First-principles data

* NaTaO2 (P21/m), (001) surface: r2SCAN surface energy 0.98 J/m²
* hexagonal BaNi9P5 (P6_3/mmc), (0001) face, NSP calculation: r2SCAN surface energy 1.44 J/m²
* TiSi15C16 (P3m1), (10-10) surface: r2SCAN (remark: may be polar) surface energy 2.94 J/m²
* Pt2HgSb (Pbcm), (010) surface: r2SCAN surface energy 0.70 J/m²
* orthorhombic CoNiPtSi6 (Imm2), (013) face, NSP calculation: r2SCAN surface energy 1.20 J/m²
* rhombohedral LuSbTe3 (R-3m), (0001) face: r²SCAN+rVV10 surface energy 0.15 J/m²
* monoclinic SrOs3RhB4 (P2), (001) face: r2SCAN surface energy 1.96 J/m²
* orthorhombic Zn2CoO3 (Imm2), (010) face: r2SCAN surface energy 1.08 J/m²
* monoclinic Nb2PdTe6 (C2/m), (001) face: r2SCAN surface energy 0.11 J/m²
* AlGe2Si2As (P3m1), (10-13) surface: r2SCAN (remark: may be polar) surface energy 1.23 J/m²
* rhombohedral CsIO3 (R3m), (0001) face: r²SCAN+rVV10 (remark: may be polar) surface energy 0.60 J/m²
* cubic Y2H3F (Pn-3m), (111) face: r2SCAN surface energy 0.63 J/m²
* DyRhZn2 (Fm-3m), (210) surface: PBEsol (remark: perhaps lowered by a distortion) surface energy 1.02 J/m²
* monoclinic BaSr2Ca2Ge2N6 (C2/m), (132) face: r2SCAN surface energy 0.94 J/m²
* ZrTe2Br5 (C2/m), (111) surface: r²SCAN+rVV10 surface energy 0.18 J/m²
* Cs2HgSiTe4 (I-42m), (211) surface: r²SCAN+rVV10 surface energy 0.29 J/m²
* tetragonal KBa2V4Si2N11 (P4bm), (201) face: r2SCAN (remark: may be polar) surface energy 1.42 J/m²
* trigonal In2Sn (P-3m1), (01-12) face: r²SCAN+rVV10 surface energy 0.52 J/m²
* tetragonal CuZn2GaS4 (I-4), (110) face: r2SCAN (remark: may be polar) surface energy 0.66 J/m²
* P4S6 (P21/c), (010) surface: r²SCAN+rVV10 surface energy 0.13 J/m²
* Y2HfO5 (C2/c), (10-1) surface: r2SCAN (remark: perhaps lowered by a distortion) surface energy 1.22 J/m²
* hexagonal SrCaGa4 (P6/mmm), (0001) face: r2SCAN surface energy 1.01 J/m²
* trigonal SrFe4O7 (P312), (0001) face: r2SCAN surface energy 1.07 J/m²
* trigonal K6O (P-3m1), (10-10) face: r2SCAN (remark: perhaps lowered by a distortion) surface energy 0.09 J/m²
* cubic Ra2HfTiO6 (Fm-3m), (210) face: r2SCAN surface energy 1.04 J/m²
* InGeS (P3m1), (11-20) surface: r²SCAN+rVV10 surface energy 0.65 J/m²
* La3Lu5Pd4 (Pmm2), (001) surface: r2SCAN surface energy 0.73 J/m²
* Mn3Bi2Sb (P63/mmc), (10-13) surface: r2SCAN surface energy 0.69 J/m²
* tetragonal HgCdIn2 (P4/mmm), (001) face: r2SCAN surface energy 0.39 J/m²
* LuBi3O6 (P2/c), (111) surface: r2SCAN surface energy 0.39 J/m²
* orthorhombic LiLuSiO4 (Pnma), (001) face: r2SCAN surface energy 1.19 J/m²
* Li5AgIn4Al2Te12 (I-4), (110) surface: r2SCAN (remark: perhaps lowered by a distortion) surface energy 0.38 J/m²